Calculations on tetragonal BeZnS2 (space group I-42d) with PBEsol yield a bulk modulus B of 88 GPa.
Calculations on a neutral As-on-S antisite (site 4 of 4) in CuPbAsS3 (space group Pmn21) (24-atom cell, from the pure elements) with LDA (remark: doubtful: it includes the strain energy of another functional's geometry) yield a defect formation enthalpy ΔH_f of 1.57 eV.
Calculations on orthorhombic Rb2VCl3F (space group Immm) with BEEF-vdW (remark: not the ground state) yield a largest atomic spin magnetic moment of 2.665 μB.
Calculations on a Sc(Ti) center (next to 4 Bi and 8 Ti) in tetragonal Ti7Bi (space group I4/mmm) (sublattice concentration 1/28) with PBEsol (remark: doubtful: it relaxed to a cell whose proportions differ from the given one's by over 8%) yield a substitution energy of -0.36 eV.
With PBEsol, we obtain for a monoclinic AgH3NBr(010) slab (space group P2_1/m) (film thickness 11.8 Å) a calculated minimum direct band gap of 2.436 eV.
With PBEsol, we obtain for an orthorhombic NaFeF3(001) slab (space group Pnma) (film thickness 8.1 Å) a total magnetic moment per atom of 0.80 μ_B/atom.
With r2SCAN+rVV10, we obtain for a neutral O vacancy (6-fold site) in Ba3LaSn2O9 (space group P-3m1) (30-atom cell) a density of states N(E) averaged over approximately E_F ± 0.4 eV of 0.000 states/eV per atom.
Calculations on a neutral V(Ni) center (next to 8 Al, 2 Ni and 4 Rh) in triclinic Rh3CoNi3Al7 (space group P1) (relative to the pure elements, supercell of 28 atoms) with MACE-MPA-0 (machine-learned potential) yield a defect formation enthalpy ΔH_f of 1.10 eV.
With r2SCAN, we obtain for a hexagonal Nb4InC2Bi(11-20) slab (space group P-6m2) (film thickness 6.5 Å) a mean nearest-neighbour (NN) spacing of 2.325 Å, a film thickness (nucleus to nucleus) of 6.023 Å and a minimum distance between any two atoms of 2.074 Å.
Calculations on a monoclinic Ca3Ga4Al2(010) slab (space group C2/m) (film thickness 8.8 Å) with r2SCAN yield a surface energy of 1.06 J/m2.
With HSE06, we obtain for a monoclinic KTaO3(110) slab (space group C2/c) (film thickness 7.8 Å) an IP of 6.07 eV.
Calculations on a thin film exposing the (010) face of LaCo2Zn5 (thickness t ≈ 7 Å (ordered-cell indices)) with PBEsol yield a workfunction of 4.09 eV.
With HSE06, we obtain for Mn substituting for Nb in fergusonite LuNbO4 (space group C2/c) (1 in 4) a calculated widest gap in the density of states around E_F of 3.377 eV, a calculated E_gap (HOMO-LUMO) of 3.377 eV, a net spin magnetisation per cell of 2 μB and a largest atomic spin magnetic moment of 1.717 μB.
Calculations on a ThCr2Si2-type SmCo2Si2(101) slab (film thickness 3.6 Å) with SOGGA yield a workfunction of 4.66 eV.
With HSE06+D3(BJ), we obtain for a neutral V(S) center (next to 2 Sn and 1 Ti) in monoclinic HfTi2SnS8 (space group P2/m) (supercell size: 24 atoms) a calculated E_gap (HOMO-LUMO) of 0.000 eV.
Calculations on the (010) surface of Li2CdGeS4 (space group Pmn21) (13.6 Å film) with HSE06 yield an IP of 6.77 eV.